the gas-phase reaction MoI3 → MoI2 + I by CCSD(T)//PBE0-D3(BJ) (remark: not checked against measurements) → Δ$_{r}$H(298 K) 252.3 kJ/mol
ZrCu$_{5}$ (F$\bar{4}$3m), DFT-r2SCAN optimised crystal structure by LAK + Boltzmann transport with a constant mean free path (remark: not checked against measurements) → transverse ordinary magnetoresistance Δρ/ρ$_{0}$ (three-axis mean, B × mean free path = 100 T·nm) 0.77 %, transverse ordinary magnetoresistance Δρ/ρ$_{0}$ (three-axis mean, B × mean free path = 1000 T·nm) 28 %, longitudinal orbital MR (three-axis average, field × mean free path = 100 T nm) 0.42 %, longitudinal orbital MR (three-axis average, field × mean free path = 1000 T nm) 9.3 %
non-polar orthorhombic (Pbcn) HfO$_{2}$ where W fills 12.5% and charge-compensating vacancies fill 6.25% of the cation sites, unstressed, disorder represented by a single Hf$_{26}$W$_{4}$O$_{64}$ quasirandom cell by r²SCAN+rVV10 → cell volume normalised by the number of cation sites 36.03 Å3
the gas-phase dissociation SnHMe3 → SnHMe2 + CH3 by PBE0-D3(BJ)//ωB97X-D3(BJ) (remark: not checked against measurements) → D_0 2.87 eV
hexagonal CdS, F$_{\mathrm{i}}$ defect, chemical potentials referenced to the elemental phases by HSE06 hybrid DFT (remark: a lower state may be missing; not checked against measurements) → defect formation energy with E$_{F}$ halfway between the VBM and CBM -1.57 eV, most stable charge state with the Fermi level at midgap -1 e, E$_{form}$ at the VBM (q = +1) -1.52 eV, E$_{form}$ at the VBM (q = -1) -0.46 eV
Ru(C6H6)(chd) adsorbed on Ru(10-15) precovered with 11.8 H per nm², 1.69 nm² cell, chd: 1,3-cyclohexadiene by RPBE//rev-vdW-DF2 (remark: the same calculation in rev-vdW-DF2 missed its lab check on clean surfaces) → E$_{ads}$ (negative if bound) 0.40 eV
tetragonal (P42/nmc) ZrO2 with In on 12.5% of the cation sites and compensating vacancies on 3.12% of the O sites, stress-free, one quasi-random Zr28In4O62 cell by DFT (PBEsol) (remark: the same calculation in r2SCAN+rVV10 missed its lab check) → energy relative to the polar orthorhombic Pca2_1 phase -8.7 meV per formula unit
*CH$_{2}$CHCH$_{2}$ → *CH$_{2}$CHCH + *H on CoSi$_{2}$(111) (Si-terminated) by harmonic transition-state theory on r²SCAN+rVV10//rev-vdW-DF2 (remark: the same calculation in rev-vdW-DF2 missed its lab check on barriers; the barrier may be too low, as DFT didn't follow the whole path) → log10 of the forward rate constant in s⁻¹ at 200 °C 4.2, log10 of the forward rate constant in s⁻¹ at 300 °C 6.0, log10 of the forward rate constant in s⁻¹ at 400 °C 7.2, lg(k$_{rev}$/s⁻¹) at 300 °C, site-normalised, unit coverages 4.4
amorphous indium gallium zinc oxide with an atomic ratio of In:Ga:Zn = 4:1:1, In atom (with a share of the trapped electrons; neighbours O at 2.16, 2.22, 2.25, 2.27 and 2.61 Å; nearest metal In at 2.73 Å; 5.83 Å from the defect) at an O vacancy holding one H (charge -1; as H on metal; the missing O was bonded to 3 In and 1 Zn; nearest metals Zn at 1.6 Å, In at 2.1 Å, In at 2.2 Å, In at 3.6 Å and In at 3.7 Å) by LAK on r²SCAN geometries (remark: such values missed their lab check, which had only other elements; a learned potential made the glass; it may ionize in a larger cell; metals trap two of the electrons, and in HSE06 such forms are almost never as stable as charge +1; includes a lasting rearrangement of the glass) → QCC C_Q for In-115 -259 MHz, η (EFG) 0.75
brookite TiO2 with 2 Al for Ti and 2 F for O in 8 formula units, stress-free P$\bar{1}$ cell, most stable atomic arrangement found by HSE06 on r²SCAN+rVV10 geometries (remark: not checked against measurements; the brookite cell's phonons weren't tested) → calculated E$_{gap}$ 4.35 eV
NiSi2 (Fm-3m), Nb on Ni's site by DFT (PBEsol) (remark: not checked against measurements) → hydrostatic strain-induced shift in formation energy at ΔV/V = -1.5% 202 meV, hydrostatic strain-induced shift in formation energy at ΔV/V = +1.5% -194 meV, ΔE$_{f}$ at -2% biaxial strain in the (001) plane 211 meV, ΔE$_{f}$ at +2% biaxial strain in the (001) plane -101 meV, formation energy change ΔE$_{form}$ (uniaxial stress ∥ [100], -1% strain) 30 meV, formation energy change ΔE$_{form}$ (uniaxial stress ∥ [100], +1% strain) -15 meV
SiMeCl3 adsorbed on Si0.5Ge0.5(100)-(2×1), with one H on each dimer atom, coverage 0.82 per nm², intact by ωB97M-V//r²SCAN+rVV10 (remark: not checked against measurements; one random arrangement of the alloy) → adsorption energy E$_{ads}$ (negative = exothermic) -0.44 eV
hydrogenated amorphous silicon carbide (SiC:H) with 42% H (modelled as Si40C44H60), one CH4 molecule, at one cell's lowest site, centred 1.65 Å from the nearest atom of the undisturbed glass, closest contact H to H 1.92 Å by r²SCAN on r²SCAN+rVV10 geometries (remark: not checked against measurements; the glass is a bond-switching model) → solution energy (relative to the free gas, negative if bound) 0.70 eV
MoSi$_{2}$ (I4/mmm), unsupported nanowire of diameter 1.65 nm with its axis along [100], made, 51-atom Mo$_{17}$Si$_{34}$ repeat unit by r2SCAN meta-GGA (remark: magnetic here, unlike the bulk, perhaps spuriously) → mean relative bond-length change Δd/d$_{0}$ on relaxing the ideal bulk-truncated structure -0.9 %, largest center-to-center distance between atoms across the nanowire 15.8 Å
H2O adsorbed on bare rutile GeO2(110), coverage 0.93 per nm², intact by RPBE-D3//r²SCAN+rVV10 (remark: depends on the slab's thickness) → adsorption energy E$_{ads}$ (negative = exothermic) -1.02 eV
Ga-doped wurtzite Al$_{0.75}$Sc$_{0.25}$N with Ga on 50% of cation sites, fully relaxed, single Ga$_{24}$Sc$_{12}$Al$_{12}$N$_{48}$ SQS, single domain by r²SCAN+rVV10 (remark: this method missed its lab check) → piezoelectric coefficient d$_{33}$ 9.9 pm/V, piezoelectric coefficient d$_{31}$ -4.0 pm/V, piezoelectric coefficient d$_{15}$ -3.2 pm/V, d$_{33,f}$ with in-plane substrate clamping, along c 6.29 pm/V
InGaZnO$_{4}$ in the amorphous state, O atom (bonded to 1 In and 2 Ga; 2.57 Å from the defect) at interstitial H (charge -1; as H on metal; nearest metals Zn at 1.7 Å, Ga at 1.9 Å, In at 3.0 Å, In at 3.3 Å and Zn at 3.4 Å) by r2SCAN meta-GGA (remark: such values missed their lab check; a learned potential made the glass; usually not the lowest form at this charge) → ¹⁷O quadrupole coupling constant (C_Q) 5.75 MHz, η (EFG) 0.49
NH$_{2}$/NH-terminated amorphous Si$_{3}$N$_{4}$ (4.3 NH$_{2}$/nm², 4.3 NH/nm²), reaction N-H* + Mo(PhEt)2 → N-Mo(PhEt)(PhEt·H)* (Mo(PhEt)2 = bis(ethylbenzene)molybdenum), in-plane cell area 1.16 nm², pressure of the gas 10 Pa by transition-state theory on ωB97M-V//r²SCAN+rVV10 (remark: r2SCAN+rVV10 missed its lab check on sticking probabilities; a lower path may exist; crowded by its periodic images; its edge-sharing tetrahedra may be unusually reactive; one patch of a glass that a learned potential made; the slab has a lower form; with estimated vibrations) → base-10 logarithm of the unimolecular rate constant from the adsorbed state in s⁻¹ at 250 °C -11.1
pristine (111) facet of Au, ordered monolayer of the thiol C4H10S (R-SH → RS* + ½ H2, R = butyl), molecular coverage 4.58 nm⁻², 1 per periodic cell by BEEF-vdW on rev-vdW-DF2 geometries (remark: not checked against measurements; without the metal adatoms that real thiolates bind; without the herringbone reconstruction) → SAM formation energy per molecule vs the unfunctionalized surface and gas-phase precursor (negative if exothermic) -0.31 eV
GaN (P6$_{3}$mc), wurtzite phase, under pure shear stress on the (11$\bar{2}$0) plane in the [0001] direction by HSE06 on r²SCAN geometries (remark: the same calculation in r2SCAN missed its lab check; in r2SCAN an instability sets in before the peak) → ideal shear strength τ$_{max}$ (estimated at the strain where the r2SCAN stress peaks) 29.6 GPa
diamond cubic Si, Cl$_{\mathrm{Si}}$ defect, charge +2, spin 1/2, about C2v symmetry, nucleus: Si with 3 Si at 2.33 to 2.35 Å and 1 Cl at 2.47 Å, 4.42 Å from the atom with the most spin, mean of 2 alike by HSE06 hybrid DFT (remark: the isotropic part lacks core polarization) → eigenvalue of A(²⁹Si) closest to zero -2.50 MHz, middle principal silicon-29 HFC value by magnitude -2.54 MHz, largest-magnitude principal value of the ²⁹Si hyperfine tensor -26.5 MHz
free-standing HfO$_{2}$ slab (parent phase: monoclinic P21/c, orientation: (110), cation layers: 8), O → NH substitution, 3 per 38 Å² on each side by r²SCAN+rVV10 (remark: not checked against measurements) → cation interlayer relaxation Δd_1,2 vs. bulk (counted from the surface inward, top and bottom averaged) -8.9 %, cation interlayer relaxation Δd_2,3 vs. bulk (counted from the surface inward, top and bottom averaged) 1.4 %, cation interlayer relaxation Δd_3,4 vs. bulk (counted from the surface inward, top and bottom averaged) -0.8 %, cation interlayer relaxation Δd_4,5 vs. bulk (counted from the surface inward, top and bottom averaged) 0.6 %
the reaction CHCHCHCH* → CHCHCHC* + H* on Si-terminated C54-TiSi2(111) by RPBE//rev-vdW-DF2 → intrinsic activation energy of the surface step, from the adsorbed reactant 1.22 eV
Y$_{2}$Si$_{2}$O$_{7}$ in the amorphous state, reaction Y-O + H2O → Y-OH + H-O of one molecule with one Y-O bond, one representative scissile bond (2.19 Å), attacked Y centre bound to 7 O, leaving-group O bound to 1 Si and 2 Y at 108° and 141° to the scissile bond by transition-state theory on r²SCAN+rVV10 (remark: not checked against measurements; a learned potential made the glass; other bonds change too; the attacked bond doesn't fully break; no tunnelling or back reaction) → base-10 logarithm of the ZPE-inclusive rate prefactor in s⁻¹ at 25 °C 14.1, base-10 logarithm of the ZPE-inclusive rate prefactor in s⁻¹ at 400 °C 13.5, base-10 logarithm of the ZPE-inclusive rate prefactor in s⁻¹ at 900 °C 13.4
2H-WSe2 (P63/mmc) with Nb on 4.17% of the W sites (6.7×10²⁰ cm⁻³), bulk layered crystal, periodic array of neutral dopants, at the undoped r2SCAN+rVV10 lattice, no spin-orbit coupling by r²SCAN on r²SCAN+rVV10 geometries (remark: the same calculation in HSE06 missed its lab check) → optical mass m$_{opt}$ of the pristine host in the rigid-band approximation (RBA) at equivalent hole doping 0.858 mₑ, rigid-band unscreened plasma energy of the pristine host at equal hole density 1.04 eV
Sc-doped m-ZrO$_{2}$ (P21/c), 6.25 cat% Sc, with 1.56% compensating O vacancies, in-plane cell vectors of the polar phase's (001) plane scaled by -1% biaxial strain, own orientation of lowest energy, one special quasi-random Zr$_{30}$Sc$_{2}$O$_{63}$ cell by DFT (PBEsol) (remark: not checked against measurements) → minimum pseudocubic lattice parameter 4.999 Å, median of the three pseudocubic lattice parameters 5.194 Å, longest pseudocubic lattice constant 5.330 Å
the gas-phase reaction BMe2(hfac) → BMe2 + hfac, hfac: hexafluoroacetylacetonato by ωB97M(2)//PBE0-D3(BJ) (remark: not checked against measurements) → bond dissociation enthalpy (BDE) at 298 K 556.8 kJ/mol
c-BN, O$_{\mathrm{N}}$ defect, q = +1, without phonon-carrier scattering by r²SCAN + T-matrix and Boltzmann transport (remark: this method missed its lab check on dopants that give free carriers; the defect's scattering is probably a little low) → defect density required to reduce the lattice thermal conductivity by 10% at 300 K 3.4e+19 cm⁻³, defect density required to reduce the lattice thermal conductivity by 50% at 300 K 7.1e+20 cm⁻³
aqueous conversion of [Ni(C7H5O2)(H2O)5]⁺ (octahedral, triplet, ligand bound by 1 carboxyl O) to [Ni(C7H5O2)(H2O)4]⁺ (octahedral, triplet, ligand bound by 2 carboxyl O), balanced by liquid water; ligand, in any protonation state: benzoate by LC-ωPBE-D3(BJ)/SMD//B3LYP-D4 with no outer waters (remark: not checked against measurements) → ΔG°(25 °C) 4.4 kJ/mol
O vacancy holding two H in amorphous Ga-Zn oxide (Ga:Zn = 1:1), 8 sites able to capture electrons sampled, E$_{F}$ − E$_{CBM}$ = 0 by HSE06 hybrid DFT (remark: a learned potential made the glass; not checked against measurements) → proportion of sites with a stable charge of 0 62 %, proportion of sites with a stable charge of +2 38 %
gas-phase dissociation Ru(CO)3(thf) → Ru(CO)3 + THF, thf: tetrahydrofuran by r²SCAN-D4//ωB97X-D3(BJ) (remark: not checked against measurements) → D_0 1.33 eV
manganese substituting for tungsten next to one hydrogen adatom in free-standing monolayer 2H-WSe$_{2}$ by HSE06 hybrid DFT (remark: the same atoms are lower as another defect; such sites, shapes and spins missed their lab check) → Q$_{B}$(Mn) at q = 0 1.00 e, shortest H–Se interatomic distance at charge 0 1.48 Å, out-of-plane height of H above the monolayer's outer atomic plane in the 0 charge state 1.16 Å, Q$_{B}$(H) at q = 0 -0.08 e, total spin moment, charge state -1 3 μB, shortest Mn–Se interatomic distance at charge -1 2.40 Å